DFT results

At the MACE-MPA-0 (machine-learned potential) level, AsMoP (No. 36) (-1.5% (001) biaxial strain) shows an E_strain of 6.006 meV atom⁻¹ and an average in-plane stress (σ_xx + σ_yy)/2 (tensile > 0) of -4.260 GPa.
According to BLYP, BaSrPtO3 (C2/m) has a computed energy gap of 0.5 eV.
At the HISS level, Cd₂TaTi (No. 123) shows a magnetization M of 0.3 Bohr magnetons per atom.
According to r2SCAN, Ti2TaMoNb2C6 (C2) (-1.5% biaxial strain in the (001) plane) has a first-shell Ti bond distance (max.) of 2.196 angstrom and an ε_⊥ (normal to the (001) plane) of 0.937 %.